optB88-vdW//r²SCAN+rVV10 run on amorphous HfO2 with 6.7 OH per nm², reaction Ge2H6 → GeH3* + GeH3*, 1.19 nm² cell (remark: not checked against measurements; one patch of a glass that a learned potential made) finished: reaction energy (from the separated reactants to the adsorbed products, with the surface annealed) = -0.05 eV